First-principles data

According to r2SCAN meta-GGA, Mg substituting for Sn in NiAs-type SnCu [P63/mmc] (1 in 16) has an a-axis length of 4.128 Å, a unit-cell parameter c of 5.014 Å, an average distance from the dopant site to its 6 nearest neighbors of 2.733 Å and a per-atom volume change ΔV/V0 of -0.423 %.

According to HISS, a (112̄0)-oriented surface of NiCuAl₃ [R3m] (8.3 Å thick film) (remark: doubtful: it includes the strain energy of another functional's geometry) has a specific surface energy of 1.5 J/m^2.

According to MS-B86bl, TiVN [P21/c] (remark: doubtful: it includes the strain energy of another functional's geometry) has an E_form of -1.1 eV/atom.

At the GGA-PBEsol level, the (110) surface of BaCuSn [C2/m] (12.4 Å film) shows an average nearest-neighbour interatomic distance of 2.744 Å, a z_max − z_min of the slab's atomic positions of 11.18 Å and a shortest interatomic distance of 2.427 Å.

According to vdW-DF2, P substituting for Mg in NiAs-type MgTe [P63/mmc] (1 in 24) (remark: doubtful: the cell isn't fully relaxed) has a substitution energy of 3.4 eV.

According to HSE06 hybrid DFT, a (100)-oriented surface of Zr₂ZnIn [I4/mmm] (8.7 Å thick film) has a work function of 3.8 eV.

According to r2SCAN meta-GGA, a (100)-oriented surface of BaZrWN₄ [P2₁/m] (10.9 Å thick film) has an electron affinity (EA) of 3.1 eV.

At the r2SCAN meta-GGA level, In substituting for Zn (In_Zn) in ZnIr₂Te₄ [I4₁/amd] (1/4 substitution) shows a substitution energy of 0.7 eV.

At the PBEsol+DMFT level, TbRu₃B₂ [P6/mmm] shows a long-time d-shell moment in the paramagnet (maximum over sites) of 0.127 Bohr magnetons and an instantaneous d-shell moment (maximum over sites) of 1.504 Bohr magnetons.

Experiment gives undoped Zr3N4 (cubic Th3P4 type, I-43d) a band gap of 1.6 eV (direct; spectroscopy combined with theory, soft X-ray spectroscopy). At the GGA-PBEsol level, Ca substituting for Zr (Ca_Zr) in c-Zr₃N₄ (1/12 substitution) shows a computed largest Eg near the Fermi energy of 0.943 eV and a computed highest occupied to lowest unoccupied eigenvalue gap of 0.000 eV.

According to GGA-PBEsol, BaMgGe [Pnma] has an E_form of -0.5 eV/atom.

At the r2SCAN meta-GGA level, Pt substituting for Co (site 2 of 2) in Co2NiCuAl4 [Pmm2] (1 in 8) shows a DOS within ~0.4 eV of EF of 0.380 states/eV per atom.

Experimentally, Mg0.5Zn0.5O (alloy) has a band gap of 4.5 eV (film). According to SCAN, Ga substituting for Zn (Ga_Zn) in ordered Mg₀.₅Zn₀.₅O [I4̄2d] (+0.75% (001) epitaxial strain, dopant fraction 1/8) has a computed largest Eg near the Fermi energy of 2.339 eV and a computed highest occupied to lowest unoccupied eigenvalue gap of 0.000 eV.

At the PBEsol+DMFT level, a (0001)-oriented surface of MnIr₂Al₄ [R3̄m] (20.1 Å thick film) shows a computed E_gap of 0.0 eV.

At the r2SCAN+D3(BJ)-ATM level, BiNbO4 [P-1] shows an E_form of -2.3 eV/atom.

According to GGA-PBEsol, Ru₄Co₃Au₂ [Fmm2] (remark: not the ground state) has a volume of 13 Å^3/atom.